With DFT (r2SCAN), we obtain for tetragonal Ti3RuRh2 in No. 123 a formation energy from the elements of -0.8 eV/atom.
Calculations on cubic MgGa3 in No. 221 with DFT (LDA) yield a lowest optical phonon frequency at Γ (imaginary shown as negative) of 96.87 1/cm.